Simulation summary

| formula | theory | remark | result |
|---|---|---|---|
| fluorine occupying one sulfur site in a single layer of 2H-MoS₂ in vacuum with both in-plane lattice constants reduced by 2% | r2SCAN+rVV10 | not checked against measurements | E_f (q = 0) relative to F₂ gas and α-S -0.76 eV |
| an adatom of vanadium on free-standing monolayer 2H-WS2 | HSE06 | a hybrid suits the metal reservoir poorly; not checked against measurements | uncharged-defect formation energy (μ_V from bulk bcc V) 2.44 eV |
| In adatom on free-standing monolayer GaSe | r2SCAN+rVV10 | not checked against measurements | charge-neutral formation energy relative to the elemental solid of In 1.81 eV |
| vanadium on Zr's site in free-standing monolayer ZrNCl (β) | rev-vdW-DF2 | not checked against measurements | formation energy when neutral (from bcc V and hcp Zr) 3.35 eV |
| Si on Ge's site in free-standing monolayer GeS (puckered) | HSE06 | a lower bound, as the guest's own compounds aren't counted; not checked against measurements | neutral dopant formation energy in Ge-rich conditions with diamond-structure Si as the dopant reference 0.25 eV; neutral dopant formation energy in S-rich conditions with diamond-structure Si as the dopant reference -0.19 eV |
| an adatom of Ge on free-standing monolayer 2H-MoSe2 | HSE06 | not checked against measurements | formation energy when neutral (from diamond-structure Ge) 2.86 eV |
| C on Te's site beside a vacancy of Te across the layer in free-standing monolayer 2H-MoTe2 | rev-vdW-DF2 | a lower bound, as the guest's own compounds aren't counted; not checked against measurements | charge-neutral formation energy, Mo-rich limit, C from graphite 2.91 eV; charge-neutral formation energy, Te-rich limit, C from graphite 3.44 eV |